Simulation summary

Bi2O3 (P2_1/m) / r²SCAN / formation energy: -1.24 eV/atom [experiment: Bi2O3 (monoclinic, P21/c): formation enthalpy -574 kJ/mol (298 K)]
Cd3AsI3 (11-23) (R3m) / r²SCAN / surface energy: 0.16 J/m2
NiCr2O4 (Imma) / r2SCAN+U / shear modulus: 63 GPa / Young's modulus: 171 GPa
Sc2Mo3Mn4Ga3C6 (P-62m) / r²SCAN / volume: 12.0 Å³/atom